DFT results

compound  case  method  remark  segregation energy ΔE_seg from a bulk Mo substitutional site (negative if bound) [eV]
Ge at the Σ11 (332)[1-10] symmetric tilt grain boundary in bcc Mo  substituting on the most compressed Mo site, one solute atom per 0.93 nm²  r²SCAN  this method missed its lab check  0.14